Calculated properties

[LAK on r2SCAN geometries] a-InGaZnO₄ at a low density of 5.53 g/cm³, O atom (bonded to 1 In and 3 Zn; 2.91 Å from the defect) at interstitial H (charge -1; as H on metal; nearest metals Zn at 1.7 Å, Ga at 1.8 Å, Zn at 2.2 Å, Ga at 2.9 Å and Ga at 3.1 Å) (remark: such values missed their lab check; a learned potential made the glass; usually not the lowest form at this charge; the sign means little, as η is near 1): quadrupole coupling C_Q of ¹⁷O = 1.55 MHz